Formula & Space group & System & Functional & Remark & Result \\
\hline
InP & F-43m & (100) surface, 20.7 Å slab, with a stepped cut in a cell of 5.91 × 5.91 Å & DFT-r2SCAN & the clean faces are a reconstruction, which may need heat to form; may depend on the slab's thickness; may be a surface state & ionization energy from the highest occupied level 5.06 eV \\
OH-terminated amorphous InGaZnO$_4$ (6.9 OH nm⁻²) & - & band of the antisymmetric Zn-O stretch of O bonded to Al and two Zn (mixed with the skeletal bend at Al bonded to two Cl and two O; one mode per cell) at the reacting site before the step O-H* + O-AlCl2* → (O)2AlCl* + HCl (earlier: AlCl3 monomer binds at O-H and loses Cl as HCl), 1.2 nm² cell & rev-vdW-DF2 & one small patch, and a learned potential made the glass; other bonds also changed, which the equation doesn't show & average bond length for the stretching mode 1.950 Å \\
IrCl(CO)3 adsorbed on Ir(111) precovered with 21.3 B per nm² & - & 1.03 nm² cell & r²SCAN+rVV10//rev-vdW-DF2 & the same calculation in rev-vdW-DF2 missed its lab check on clean surfaces; the surface itself rearranges; an adsorbed state may be short-lived; it may split as it lands; the search may have missed a lower arrangement of the layer & E$_{ads}$ − E$_{ads}$(clean surface), positive if weaker 1.24 eV \\
a-InGaZnO (In:Ga:Zn = 1:2:1) & - & Zn atom (bonded to 5 O; 2.29 Å from the defect) at interstitial H (charge -1; as H on metal; nearest metals Ga at 1.5 Å, Zn at 2.3 Å, Ga at 3.1 Å, Ga at 3.2 Å and Ga at 3.2 Å) & LAK on r²SCAN geometries & such values missed their lab check; a learned potential made the glass; usually not the lowest form at this charge; the sign means little, as η is near 1 & QCC C_Q for Zn-67 17.0 MHz \\
gaseous B(CH3)(OH)2 & - & - & ωB97X-D3(BJ) & - & molecular dipole moment 1.54 D \\
Mo-site-doped 2H-MoS$_2$ (P63/mmc) with an atomic ratio Re/(Mo + Re) of 2% (3.7×10²⁰ cm⁻³) & - & bulk layered crystal, periodic array of neutral dopants, at the undoped r2SCAN+rVV10 lattice, no spin-orbit coupling & r²SCAN on r²SCAN+rVV10 geometries & not checked against measurements; one dopant per cell can't show mixed charge states & number of conduction electrons per impurity atom 1 \\
cubic Al$_3$Lu & Pm$\bar{3}$m, cubic & oxygen interstitial complexed with an aluminum monovacancy, in a hole beside the vacant site & DFT-r2SCAN & not checked against measurements & formation energy relative to the most stable O site in the extreme Al-rich limit, where a native defect has zero formation energy 1.81 eV; formation energy relative to the most stable O site in the extreme Lu-rich limit, where a native defect has zero formation energy 0.52 eV; E$_f$ − E$_f$,min for O sites at mid-range chemical potentials 1.02 eV \\
GaN(10$\bar{1}$0) surface with one NH$_2$ bonded to each topmost Ga atom and one H to each topmost N atom & - & reaction N-GaMe2* + N → N-GaMe(CH2)* + NH (hydrogen abstraction by a radical; following N-H* + GaMe3 → N-GaMe2* + CH4; the grafted Ga is bonded to one N and one NH2 of the surface), 0.99 nm² cell & RPBE//r²SCAN+rVV10 & not checked against measurements; no other adsorption site was searched & adsorption energy E$_{ads}$ of the reactant (negative = exothermic) 0.02 eV \\